First-principles data

| crystal | system | theory | remark | energy measured from the monoclinic (P21/c) bulk and a reservoir of free H2O at 0 K [meV per cation] |
|---|---|---|---|---|
| unsupported 8-cation-layer HfO2 (101) slab cleaved from the tetragonal P42/nmc phase | H2O adsorbed on both surfaces at 4 per 45 Å² each, indexed to lattice parameters 3.6, 3.6 and 5.2 Å | one-shot HSE06 on r²SCAN+rVV10 orbitals and geometries | not checked against measurements; it may have no barrier to the lower form; only metastable | 125.0 |
| free-standing (-111) slab of monoclinic (P21/c) Hf0.5Zr0.5O2 with 6 cation layers | alternating Hf and Zr planes, 2 H2O adsorbed per 44 Å² cell on each surface | PBEsol on r²SCAN+rVV10 geometries | not checked against measurements | 38.3 |